First-principles data

When zinc-blende InSb is calculated with DFT-HSE06, the calculated widest DOS gap near the Fermi level E<sub>F</sub> is 0.354 eV and the calculated electronic gap between occupied and empty levels is 0.354 eV. In the lab, it shows a band gap of 0.18 eV (sphalerite, at Γ).